When ordered Ga₀.₄Sc₀.₆N (No. 12) (biaxially strained by +3% in the (010) plane) is calculated with r²SCAN, the hole effective mass (harmonic mean over directions) is 0.494 mₑ, the elastic strain energy is 22.07 meV atom⁻¹ and the mean in-plane stress (negative in compression) is 10.34 GPa.
When SeSnTeZn (No. 38) is calculated with SOGGA11, the electronic density of states near the Fermi level (within about 0.2 eV) is 0.397 states/eV per atom and the average v_F is 6.583 10⁵ m/s.
When Ba4Ta2O9 (P63/m) is calculated with HSE, the calculated direct gap E_g,dir is 5.616 eV.
We ran EAM (force field) on Ti5Pt3 (P-4m2) and found that its Voigt–Reuss–Hill shear modulus is 33.16 GPa, its Young's modulus E in the Hill approximation is 92.77 GPa, its second-order elastic constant C11 is 258.6 GPa, its second-order elastic constant C12 is 90.71 GPa, its second-order elastic constant C13 is 101.5 GPa and its second-order elastic constant C33 is 273.4 GPa.
When ScTlSe2 (R-3m) is calculated with PET-OMat-S (machine-learned potential), the mean atomic volume is 26.6 Å³ per atom.
We ran GGA-PBEsol on BiLa₆O₆Sb (No. 8) and found that its E_f is -2.87 eV per atom.
When HfZr2Pd4As4 (Pm) is calculated with r²SCAN, the E_f is -0.92 eV per atom.
We ran GGA-PBEsol on F₅Ni₂ (No. 15) and found that its density is 4.799 g/cc, its mean nearest-neighbor separation is 1.897 angstrom, its lattice parameter a is 12.18 angstrom, its unit-cell edge length b is 4.684 angstrom, its cell parameter along the c axis is 5.295 angstrom and its lattice parameter β (conventional cell) is 103.2 deg.